Calculated properties

* Ca$_4$Pd$_2$N [I4/mmm], (100) facet, 7.0 Å thick film: rev-vdW-DF2 (remark: doubtful: the k-mesh, or the interpolation on it, may be too coarse) density of states within about 0.2 eV of the Fermi level 0.360 states/eV per atom
* B2 RhZn, (110) facet, 14.7 Å thick film: HSE06 (remark: doubtful: the k-mesh, or the interpolation on it, may be too coarse) density of states within about 0.2 eV of the Fermi level 0.366 states/eV per atom